Calculated properties

compound, space group, method, result
orthorhombic C2H4N6O, Pnn2, r2SCAN+rVV10, m_h* (∥ c) 1.6 m₀; m_h* along b 4.6 m₀; m_h* (∥ a) 6.3 m₀
hexagonal Ba2LaAu6, P6/mmm, r²SCAN, density of states at the Fermi level with spin-orbit coupling 0.58 per eV per atom
cubic FrPdF3, Pm-3m, r²SCAN, magnitude of the Pd spin magnetic moment with spin-orbit coupling 1.26 Bohr magnetons
Tl3Dy2ErTe6, C2/m, r2SCAN+rVV10 shifted to the HSE06 gap, refractive index along the b axis at 589 nm 3.47; index of refraction for a-polarized light (589 nm) 3.47; refractive index at 589 nm normal to the ab plane 3.55